| formula | case | theory | remark | quadrupole coupling C_Q of ⁷¹Ga [MHz] | field-gradient asymmetry η |
|---|---|---|---|---|---|
| low-density non-crystalline InGaZnO₄ (mass density 4.75 g/cm³) | Ga atom (neighbours O at 1.84, 1.87 and 1.87 Å; H at 1.62 Å; nearest metal Zn at 3.16 Å; 1.62 Å from the defect) at an O vacancy holding two H (charge 0; as two H on metals; the missing O was bonded to 2 In, 1 Ga and 1 Zn; nearest metals In at 2.0 Å, Ga at 2.3 Å, In at 2.5 Å, Zn at 2.5 Å and Zn at 3.4 Å) | LAK on r2SCAN geometries | such values missed their lab check; a learned potential made the glass; the sign means little, as η is near 1 | 10.4 | 0.88 |